Computed values

underdense amorphous InGaZnO4 of density 5.53 g/cm³, Zn atom (neighbours O at 1.95, 1.96, 1.98 and 2.09 Å; nearest metal Zn at 2.89 Å; 2.54 Å from the defect) at interstitial H (charge +1; as a hydroxyl; nearest metals Zn at 2.5 Å, In at 2.6 Å, Zn at 2.6 Å, Ga at 2.7 Å and Zn at 2.9 Å) / r²SCAN ΔSCF (remark: not checked against measurements; a learned potential made the glass; the structure isn't a minimum in HSE06; includes a lasting rearrangement of the glass; without the cell's charged background, about 0.2 eV higher per unit of positive charge) / core-level Zn 2p binding-energy shift (relative to its element's mean in the defect-free film): 0.52 eV